Simulation summary

crystal	symmetry	method	Ta-site bond length averaged over the 11 nearest neighbours [angstrom]
Nb2TaPdSi4	Pm	DFT (PBEsol)	2.732